Simulation summary

Within r2SCAN+rVV10, InAsTe$_{3}$ (space group P2$_{1}$/c) is found to have a K$_{0}$ of 21 GPa.